At the B3LYP-D4/C-PCM with 12 explicit outer waters level, the [B(C3H2O4)(OH)2]⁻ anion in water (tetrahedral, singlet, ligand bound by 2 carboxyl O; ligand, in any protonation state: malonate) shows a mean bond length from B to the ligand's carboxyl O of 1.527 Å, a mean bond length from B to hydroxide of 1.427 Å, a number of hydrogen bonds donated to the outer waters of 2 and a number of hydrogen bonds accepted from the outer waters of 6.